Computed values

With HSE06 on r²SCAN+rVV10 geometries, we obtain for a slab model of the orthorhombic Pca21 ZrO2 (010) surface (free-standing, 6 cation layers) (polar axis: c, surface substitution: one O by 2 Cl, substitutions per face: 1, cell area: 27 Å²) (remark: not checked against measurements) a surface energy (mean of both faces, relative to the crystal and free HCl and H2O at 0 K) of 0.92 J/m², an energy relative to the bulk monoclinic (P21/c) phase and free HCl and H2O at 0 K of 319.6 meV per cation, an energy of the crystal that it was cut from relative to the bulk monoclinic (P21/c) phase of 62.7 meV per cation, an energy change from the bare film (per O replaced by 2 Cl, taking up HCl and giving off H2O, negative if favorable) of -1.379 eV, a magnitude of the difference between its faces' vacuum levels of 0.00 eV and a change in ionisation energy from the bare film (from the bulk band edge, mean of both faces) of 1.28 eV.
Calculations on a free-standing (001) film of 6 cation layers cut from tetragonal (P42/nmc) HfO2 (indexed on a 3.6 × 3.6 × 5.2 Å cell, with 2 × (O replaced by NH) on each face per 25 Å² cell) with HSE06 on r²SCAN+rVV10 geometries (remark: not checked against measurements; it may have no barrier to the lower form; only metastable) yield a surface energy (mean of both faces, relative to the crystal and free NH3 and H2O at 0 K) of 2.67 J/m², an energy relative to the bulk monoclinic (P21/c) phase and free NH3 and H2O at 0 K of 859.6 meV per cation and an energy change from the bare film (per O replaced by NH, taking up NH3 and giving off H2O, negative if favorable) of 1.060 eV.
With PBEsol on r²SCAN+rVV10 geometries, we obtain for a freestanding Hf0.5Zr0.5O2 membrane with (010) faces and 6 cation layers, derived from the monoclinic P21/c polymorph (cations ordered in alternating Hf and Zr planes, 4 H2O per surface, in-plane cell area 27 Å²) (remark: the same calculation in r2SCAN+rVV10 missed its lab check) a surface energy (mean of both faces, relative to the crystal and free H2O at 0 K) of -1.12 J/m² and an energy change from the bare film (per H2O taken up, negative if favorable) of -1.042 eV.